Calculated properties

| Formula | Symmetry | System | Method | Remark | Result |
|---|---|---|---|---|---|
| Mo-Pt-Cu compound Mo3Pt2Cu3 | P-4m2, No. 115 | substitutional Ir impurity at the Pt site (next to 8 Cu and 4 Mo), 1 in 8 | vdW-DF3-opt1 | doubtful: it includes the strain energy of another functional's geometry | substitution energy 0.4 eV |
| Cr2PdTe6 | P-31m | - | r2SCAN+rVV10 | - | cell volume per atom 26 Å³/atom |
| HoFe2B2 | I4/mmm | (100) surface, 3.6 Å film | DFT-PBEsol | - | nearest-neighbor distance averaged over all atoms 1.991 Å; z_max − z_min of the slab's atomic positions 2.806 Å; minimum interatomic distance 1.694 Å |
| (11-20)-oriented ordered Cd0.5Hg0.5Te surface | P3m1, No. 156 | 9.2 Å film | DFT-HSE06 | - | computed band-gap energy 1.8 eV |
| cesium silver fluoride (Cs2AgF5) | P4/mmm, No. 123 | - | SevenNet-l3i5 (machine-learned potential) | doubtful: it relaxed to a cell whose proportions differ from the given one's by over 8% | second-order elastic constant C44 6.00 GPa; polycrystalline Poisson's ratio ν (Hill average) 0.317 |
| Hf2TiRu | P4/mmm | - | DFT-r2SCAN | - | cell volume per atom 18 Å³/atom |
| Zr-Pt-Pd compound Zr6PtPd | Pm-3, No. 200 | - | DFT-HSE06 | - | DOS within ~0.4 eV of E_F 0.807 states/eV per atom |
| scandium indium oxide (Sc4In2O) | I4/mmm, No. 139 | (001) surface plane, 22.6 Å film | DFT-PBEsol | - | vacuum work function 3.6 eV |
| CrN | I4/m | - | SOGGA | - | computed band-gap energy 0.0 eV |
| gold gallium telluride (AuGaTe2) | P1, No. 1 | neutral Au vacancy (site 1 of 2), 32-atom cell, from the pure elements | BLYP | doubtful: it includes the strain energy of another functional's geometry | defect formation enthalpy ΔH_f 0.2 eV |
| Ba-Ca-Mg-Sn compound BaCa2Mg2Sn2 | R-3m, No. 166 | (10-11) surface plane, 4.3 Å film | MACE-MPA-0 (machine-learned potential) | - | γ_surf 0.7 J/m2 |
| Fe2Co3Pd3 | P3m1 | - | DFT-HSE06 | - | DOS within ~0.4 eV of E_F 0.339 states/eV per atom; near-E_F spin polarization -35.36 %; largest atomic spin magnetic moment 3.392 μB |